Simulation summary

crystal & space group & method & result \\
\hline
Zr$_{4}$Pd$_{3}$Pt & #6 & DFT (r2SCAN) & formation energy -0.8 eV/atom \\
Ca$_{3}$Cu$_{2}$Ge$_{2}$P$_{4}$ & #164 & r2SCAN+rVV10 & electrons per atom (filled shells, Cu 3d) 9.8; band centre from the Fermi level (filled shells, Cu 3d) -3.88 eV; electrons per atom (filled shells, Ge 4s) 1.8; band centre from the Fermi level (filled shells, Ge 4s) -8.09 eV; electrons per atom (filled shells, Ge 4p) 2.2; electrons per atom (filled shells, P 3p) 4.3 \\
LaCuNb2O7Br & P4/mmm & DFT (r2SCAN) & bulk modulus 157 GPa \\
K2PuBr4Cl2 & C2/m & r2SCAN+U & mean Bader basin volume (K) 24.2 Å³; mean Bader basin volume (Pu) 18.6 Å³; mean Bader basin volume (Br) 41.8 Å³; mean Bader basin volume (Cl) 35.8 Å³ \\
Cu$_{2}$GeTe$_{2}$ & #15 & r2SCAN+rVV10 & electrons per atom (filled shells, Cu 3d) 9.7; band centre from the Fermi level (filled shells, Cu 3d) -3.38 eV; electrons per atom (filled shells, Ge 4s) 1.9; band centre from the Fermi level (filled shells, Ge 4s) -7.95 eV; electrons per atom (filled shells, Ge 4p) 2.3; electrons per atom (filled shells, Te 5s) 1.8 \\
Cs$_{3}$Pu$_{3}$SbS$_{8}$ & #166 & r2SCAN+rVV10 & net magnetic moment 0.9 μB/atom \\
V$_{6}$Mo$_{5}$Ni & #71 & DFT (r2SCAN) & volume 14 Å³/atom \\
Y3Ti3O8Se2 & P21/m & r2SCAN+U shifted to the HSE06 gap & refractive index at 589 nm (at 20° from c) 2.39; refractive index at 589 nm (along b) 2.49; refractive index at 589 nm (at 40° from a) 2.72 \\